* AlGa5InSb7 (space group Cm), v_Ga^{0} (site 5 of 5), 42-atom cell: DFT-LDA (remark: doubtful: the moment doesn't fit the electron count, so bands are partly filled on this k-mesh) theoretical electronic gap between occupied and empty levels 0.000 eV
* CuV4Te8 (space group F-43m): PET-OMat-S (machine-learned potential) polycrystalline longitudinal sound velocity 3.513 km s⁻¹, polycrystalline transverse sound velocity 2.046 km s⁻¹, Debye temperature from elastic constants 230.2 K
* Al3P2As (space group P-4m2), v_Al^{0} (site 2 of 4), 48-atom cell, from the pure elements: HSE06 hybrid DFT (remark: doubtful: it includes the strain energy of another functional's geometry) defect formation energy 4.7 eV
* PdPtFe4 (space group F-43m), Au_Fe, 1 in 16: DFT (PBEsol) ΔE_sub 1.3 eV
* Ti2Zr2Hf4AsS15 (space group P1): HSE06+D3(BJ) theoretical maximum gap around the Fermi energy 0.639 eV, theoretical electronic gap between occupied and empty levels 0.000 eV
* NiPtFe2 (space group I4/mmm), (100) surface, 3.6 Å film: PBEsol+SOC theoretical band-gap energy 0.0 eV
* La2NiPtO6 (space group P21/c), (010) surface, 5.7 Å film: DFT (PBEsol) vacuum work function 5.3 eV
* Sc2As (space group P-62m): HSEsol theoretical band-gap energy 0.0 eV
* ordered Ba0.5Sr0.5Te (space group R-3m): r2SCAN meta-GGA unit-cell parameter a 4.866 Å, c-axis lattice parameter 23.86 Å
* Sc4CBi2 (space group I4/mmm): HSE06 hybrid DFT atomic volume 22 Å^3/atom
* ordered ScP0.5As0.5 (space group R-3m), (11-20) surface, 5.6 Å film: r2SCAN+D3(BJ)+SOC (remark: doubtful: it includes the strain energy of another functional's geometry) surface energy 1.9 J/m²
* CuCN2 (space group Cmcm), (100) surface, 4.5 Å film: MS0 vacuum work function 5.6 eV
* Ga3NiCo2 (space group P4/mmm): HSE06 hybrid DFT electronic DOS in a window of about ±0.4 eV centered on the Fermi energy 0.221 states/eV per atom
* ZrGeO4 (space group C2/c), Bi_Ge, 1 in 4: LAK theoretical maximum gap around the Fermi energy 2.410 eV, theoretical electronic gap between occupied and empty levels 0.363 eV
* delafossite CoPtO2, Ag_Pt, 25% Ag: r2SCAN meta-GGA unit-cell parameter a 2.830 Å, c-axis lattice parameter 17.99 Å, average distance from the impurity site to the 2 nearest atoms 2.100 Å, relative change in mean atomic volume 1.690 %
* Ni2VTe3 (space group P2_1/m), free-standing 2D crystal, 1 layer: r2SCAN+D3(BJ) cleavage energy 0.5 J/m²